We ran r²SCAN on S at the symmetric Σ17 [001] tilt grain boundary with (530) boundary plane in bcc Mo (1 solute atom per 0.87 nm²) (remark: this method missed its lab check) and found that its segregation energy from a substitutional site in bulk Mo (negative if bound) (most stable site) is -2.52 eV.